Simulation summary

monoclinic Na2Ce2USe6 (sodium cerium uranium selenide) [C2/m] was studied in r2SCAN+rVV10, where its volume equals 29.2 Å³ per atom.

Within r2SCAN meta-GGA, hexagonal C1 Hf1 S1 Zr1 [P6_3mc] is found to have an absorption of a small sphere in water (400 to 700 nm) of 22 μm²/μm³ and an absorption of a small sphere in water (700 to 1350 nm) of 5.5 μm²/μm³.

Within r2SCAN+U, monoclinic Na1 Ni1 O6 W1 Y1 [P2_1] is found to have a distance to the next valence band of its spin of 0.00 eV.

hexagonal intermetallic Sc3Au5 [P-62m] was studied in r2SCAN meta-GGA, where its permittivity at 633 nm (ε1) equals 1.9 and its permittivity at 633 nm (ε2) equals 16.